{"formula": "Nb3S2", "sg": "I4/mmm", "xc": "DFT-LDA", "bulk modulus [GPa]": 117}